Computed values

Q: What does PBE give for Ga3ScZn2O8 (R-3m)?
A: The ρ is 5.464 g cm⁻³, the average nearest-neighbor distance is 2.014 angstrom, the lattice constant a is 6.017 angstrom, the unit-cell parameter c is 14.91 angstrom, the average nearest-neighbor distance around Ga (CN = 6) is 2.030 angstrom and the average nearest-neighbor distance around Sc (CN = 6) is 2.100 angstrom.

Q: What does PBE give for the (10-10) surface plane of rhombohedral aluminium fluoride (4.3-Å-thick slab)?
A: The IP is 10.0 eV.